Calculated properties

crystal  symmetry  system  method  remark  result
reaction Zr(N(CH3)2)3Cp(g) + 2 SiHCl3(g) + 3 H2(g) → ZrSi2(s) + 3 CH3NCH2(g) + 5/2 C2H4(g) + 6 HCl(g)  -  -  RPBE//rev-vdW-DF2  this method missed its lab check, putting depositions too far uphill  ZPE-uncorrected reaction energy (electronic energies only) 6.99 eV; reaction free energy ΔG(T = 200 °C, pi = 1 bar for each gas) 2.67 eV; reaction free energy ΔG(T = 300 °C, pi = 1 bar for each gas) 1.81 eV; reaction free energy ΔG(T = 400 °C, pi = 1 bar for each gas) 0.96 eV
N on O's site with added H near the interface of amorphous SiO2 on amorphous InGaZnO4  -  6.5 Å into the amorphous InGaZnO4 from interface 1  r2SCAN  one site in one model; includes a wider rearrangement of the stack; an unsure charge correction; the passivant doesn't stay bonded at the defect; not checked against measurements  energy released on binding a free H atom, with the defect in charge state +5 both before and after 3.92 eV; energy released on binding a free H atom, with the defect in charge state +4 both before and after 2.67 eV; energy released on binding a free H atom, with the defect in charge state +3 both before and after 3.57 eV; H binding energy with EF at the valence band edge of a-InGaZnO4 (free-atom reference, positive = bound) 4.96 eV; detachment energy of hydrogen as a free atom when the Fermi level lies at midgap of amorphous InGaZnO4 4.20 eV
reaction Ni(CH2CHCH2)Cp(g) + 77/10 O2(g) → Ni(s) + 37/5 CO2(g) + 3/5 CO(g) + 5 H2(g)  -  -  optB88-vdW//rev-vdW-DF2  this method missed its lab check, putting depositions too far uphill  ZPE-uncorrected reaction energy (electronic energies only) -31.10 eV; reaction free energy ΔG(T = 200 °C, pi = 1 bar for each gas) -33.94 eV; reaction free energy ΔG(T = 300 °C, pi = 1 bar for each gas) -34.40 eV; reaction free energy ΔG(T = 400 °C, pi = 1 bar for each gas) -34.88 eV
rutile germania  P42/mnm  germanium-site zinc (ZnGe), charge -1, spin 1/2, about D2h symmetry, nucleus: O with 2 Ge at 1.80 Å and 1 Zn at 2.02 Å, 2.02 Å from the atom with the most spin, mean of 2 alike  HSE06  -  ¹⁷O isotropic hyperfine coupling constant 7.11 MHz; ¹⁷O dipolar hyperfine coupling T (A∥ = a_iso + 2T) 0.14 MHz; ¹⁷O nuclear quadrupole coupling e²Qq/h 7.01 MHz; EFG asymmetry (Vxx − Vyy)/Vzz 0.70; Voronoi spin population of the atom -0.004 electrons; s-projected spin magnetization within the atom's PAW sphere -0.001 electrons
BAs (space group F-43m) doped with C to 1.1×10²¹ cm⁻³ (3.12% substitution of As)  -  periodic array of neutral dopants, at the undoped r2SCAN lattice, no spin-orbit coupling  r2SCAN  the same calculation in HSE06 missed its lab check  theoretical host band gap change from the same number of free holes alone (jellium countercharge, no dopant atoms) 0.019 eV; Drude effective mass of the pure host with as many valence-band holes on a homogeneous negative background 0.348 m_0; unscreened plasma energy of the pristine host with as many holes and a uniform compensating background charge 2.13 eV
baddeleyite-type hafnia  -  strontium-tungsten pair (SrHf–WHf), charge -2, spin 1, about C1 symmetry, nucleus: Hf with 7 O at 1.95 to 2.35 Å, 3.43 Å from the atom with the most spin  r²SCAN on HSE06 geometries  hardly checked against measurements for such a metal; the isotropic part lacks core polarization  isotropic hyperfine coupling constant of ¹⁷⁷Hf 3.71 MHz; ¹⁷⁷Hf anisotropic hyperfine parameter b (A∥ = a + 2b) 0.46 MHz
hexagonal La2O3  P-3m1  Ge on La's site, net spin 0 μB at charge +1 and 1 μB at charge 0  r2SCAN  one charge is never the lowest (negative U); the host also self-traps holes; such energies were too low in their lab check  vertical luminescence energy for valence-band hole capture, initial defect charge 0 1.33 eV
HfZrO4  Pc  Rh on Hf's site, net spin 1 μB at charge -4 and 0 μB at charge -5, in a metastable form at charge -5  DD-r²SCAN  it has rearranged away from the named sites; one charge is never the lowest (negative U); the host also self-traps holes; such values missed their lab check  photoluminescence linewidth at 0 K for recombination of a valence-band hole with the defect in charge state -5 0.49 eV
TS2 structure on the Si–O cleavage pathway of SiF3-OSiH3 (a molecular model of SiO2) reacting with HF in water  -  6 further explicit waters, etchant at 1 mol/L, associative path; at this point: Si-O forms  ωB97M-V/SMD//B3LYP-D4  -  WBI of the Si–O bond to the leaving group 0.67; net atomic charge of the silicon centre from intrinsic atomic orbitals 2.02 e; q_IAO(leaving O) -1.03 e; bond order (Wiberg) of the nascent Si–O bond 0.08
3C-silicon carbide  F-43m  silicon-site platinum (PtSi), charge +2  HSE06 (partly with r²SCAN force constants) + T-matrix  not checked against measurements; the defect's scattering is probably a little low; a charged defect's resonance can depend on the cell's size; from a small supercell, whose images affect the defect strongly  lowest resonant phonon-scattering frequency, sharp or broad, from the scattering phase shifts 3.4 THz
the reaction Hf(N(CH3)2)3(Cp)* + H* → Hf(N(CH3)2)3* + CpH* on Si-terminated HfSi(210) (axes b < c < a)  -  -  rev-vdW-DF2  this method missed its lab check; the path may rise further; only an estimate, as no saddle converged  transition-state energy relative to the separately adsorbed reactants 0.56 eV
amorphous oxide of Ga and Zn in the atomic ratio 1:2  -  O atom (neighbours Zn at 1.89 Å (which has 3 O), Zn at 1.95 Å (5 O), Zn at 1.98 Å (5 O); 3.06 Å from the defect) at interstitial H (charge -1; as H on metal; nearest metals Zn at 1.6 Å, Zn at 1.6 Å, Ga at 3.0 Å, Zn at 3.5 Å and Zn at 3.6 Å)  LAK ΔSCF on r²SCAN geometries  not checked against measurements; a learned potential made the glass; usually not the lowest form at this charge; includes a lasting rearrangement of the glass; without the cell's charged background, about 0.2 eV higher per unit of positive charge  O 1s BE shift vs. mean O BE of the defect-free film -1.01 eV